Task: estimate the Boltzmann equation in r2SCAN result for wolframite-type scandium tantalate.
Answer: share of the lattice thermal conductivity that is tunnelling between modes in r2SCAN at 300 K 4.09 %, ratio of the best direction's lattice thermal conductivity to the worst's at 300 K by the Boltzmann equation in r2SCAN 1.77, lattice thermal conductivity in its worst direction at 300 K by the Boltzmann equation in r2SCAN 6.74 W/(m K), mean width of the phonons, as a share of their frequency, in r2SCAN at 300 K 1.6 % and mean lattice thermal conductivity at 300 K by the Boltzmann equation in r2SCAN 9.44 W/(m K)

Task: estimate the AMSET without the carriers' screening of phonons (r2SCAN's bands fitted to HSE06's, with spin-orbit coupling) result for HfSnS3 (space group Pnma).
Answer: mobility of holes at 900 K by AMSET 4 cm²/(V s), peak power factor with holes at 900 K by AMSET 3.6 μW/(cm K²), Seebeck coefficient with 10¹⁹ holes per cm³ at 900 K by AMSET 418 μV/K, peak figure of merit with holes at 900 K for an assumed lattice 0.28, mobility of holes at 900 K by AMSET along the second-best axis 4 cm²/(V s) and rate at which polar phonons scatter holes in the pure crystal at 900 K 434.7 per ps

Q: What does DFT (r2SCAN) give for Mn2CoAl (space group Fm-3m)?
A: The width of the hyperbolic range of photon energy is 0.00 eV, the chroma C* is 6, the lightness L* is 74.6, the redness a* is 5, the yellowness b* is -3 and the least plasma energy over polarisations is 5.67 eV.

Task: estimate the Eliashberg theory (on r2SCAN's linear response, with PBEsol's spin-orbit correction) result for Zr2TaSi2 (space group P4/mbm).
Answer: Sommerfeld coefficient γ in r2SCAN, with any correction for spin-orbit coupling 4.78 mJ/(mol K²), superconducting temperature by anisotropic Eliashberg theory in r2SCAN, with any correction for spin-orbit coupling 0.0 K, electron-phonon coupling λ 0.18, superconducting temperature by isotropic Eliashberg theory 0.0 K, product of λ and the phonons' mean square energy in r2SCAN, with any correction for spin-orbit coupling 123 meV² and logarithmic mean energy of the phonons that couple in r2SCAN, with any correction for spin-orbit coupling 22.1 meV

Q: What does Meep, on r2SCAN give for Mn2Co3Si (space group P-3m1)?
A: The wire-grid extinction ratio at 365 nm is 38.5 dB and the wire-grid transmittance at 365 nm is 66 %.

Q: What does HSE06+D3 give for ScSbS3 (space group P2_1/m)?
A: The calculated band gap is 1.15 eV.

Task: estimate the DFT (r2SCAN) result for Co2CrGa (space group Fm-3m).
Answer: shear modulus 94 GPa and Young's modulus 247 GPa

Task: estimate the Boltzmann equation in r2SCAN result for Cu2SiTe3 (space group Cc).
Answer: ratio of the best direction's lattice thermal conductivity to the worst's at 300 K by the Boltzmann equation in r2SCAN 1.02, lattice thermal conductivity in its worst direction at 300 K by the Boltzmann equation in r2SCAN 6.21 W/(m K), mean width of the phonons, as a share of their frequency, at 300 K by the Boltzmann equation in r2SCAN 1.32 % and mean lattice thermal conductivity at 300 K by the Boltzmann equation in r2SCAN 6.26 W/(m K)

Experimentally, AgGaTe2 (I-42d) has a formation enthalpy of -140.2 kJ/mol.
Task: estimate the r2SCANh result for chalcopyrite silver gallium telluride.
Answer: formation energy -0.39 eV per atom

Q: What does DFT (r2SCAN) give for Mg7Pt2Au2 (space group Imm2)?
A: The mean ε2 of the transitions between bands from 800 to 2500 nm is 50.5, the mean absorption of a small sphere in water from 700 to 1350 nm is 3.02 μm² per μm³ and the mean absorption of a small sphere in water from 400 to 700 nm is 20.2 μm² per μm³.

Q: What does r2SCANh give for CsAg3Se2 (space group C2/m)?
A: The calculated least direct gap is 1.04 eV, the density is 6.42 g/cm³ and the energy above competing phases is -17 meV/atom.

Experimentally, LuGaO3 (phase not stated) has a density of 8.8 g/cm³.
Task: estimate the DFT (r2SCAN) result for LuGaO3 (space group P6_3cm).
Answer: density 8.17 g/cm³, energy above competing phases 14 meV/atom and cohesive energy 6.08 eV/atom

Task: estimate the DFT (r2SCAN) result for AuTl8(310) (space group I4/mmm).
Answer: surface energy 0.31 J/m²

Q: What does G0W0 from r2SCAN give for Mg2CoAl8 (space group P4/mmm)?
A: The lifetime of electrons at 2 eV by G0W0 is 10.6 fs, the inelastic mean free path of electrons at 2 eV by G0W0 is 9.2 nm, the inelastic mean free path of electrons at 5 eV by G0W0 is 2.4 nm, the lifetime of holes at 2 eV by G0W0 is 5.8 fs and the inelastic mean free path of holes at 2 eV by G0W0 is 2.3 nm.

Q: What does r2SCAN, from the Fermi surface give for Sr2Ta15O32 (space group R-3)?
A: The mean plasma frequency is 0.58 eV.

Task: estimate the DFT (r2SCAN) result for ZrPd3In2 (space group P-3m1).
Answer: magnetic moment 0.00 μB per atom